Task: estimate the LDA result for the (1 0 1) facet of Ti3Ru2 (P4/mmm, no. 123) (6.0 Å slab).
Answer: work function 3.5 eV

Q: What does r²SCAN+D3(BJ) give for a sheet of Hf2TaTe6 (C2/m) (2 layers)?
A: The cleaving energy is 0.4 J/m2.

Q: What does PBEsol give for OsInO4 (P2_1/c, no. 14) (remark: doubtful)?
A: The power reflection coefficient at 589 nm is 21.39 %, the refractive index n (λ = 589 nm) is 2.683, the k (589 nm) is 0.296, the refractive index n (λ = 193 nm) is 1.844 and the k (193 nm) is 1.069.

Task: estimate the MACE-MPA-0+D3(BJ) (machine-learned potential) result for CaMgTeSO8 (P3m1).
Answer: cell volume per atom 14 Å³/atom

Task: estimate the r2SCAN result for the (11-20) facet of ordered In0.75Ga0.25P0.5Sb0.5 (R3m, no. 160) (10.8 Å slab).
Answer: average nearest-neighbor distance 2.570 angstrom, film thickness measured between the outermost atomic centers 9.879 angstrom and separation of the closest pair of atoms 2.306 angstrom

Task: estimate the r²SCAN+rVV10 result for Ti substituting for Mn (next to 4 Mn and 4 Sn) in Mn2CoSn (F-43m) (1 in 16) (remark: doubtful: the run may have ended in a false, metastable or unconverged electronic or spin state).
Answer: DOS within ~0.4 eV of EF 0.398 states/eV per atom, spin polarization P close to the Fermi level 1.22 %, M_tot per cell 69 μB and maximum spin magnetic moment on a single atom 3.924 μB

Task: estimate the HSE06 result for the (1 1 0) facet of CaLa3Pt2 (Pmc2_1, no. 26) (13.0 Å slab).
Answer: DOS within ~0.2 eV of EF 0.696 states/eV per atom

Q: What does PBEsol give for Mg6ZnInGa (P-62c, no. 190)?
A: The cell volume per atom is 20 Å³/atom.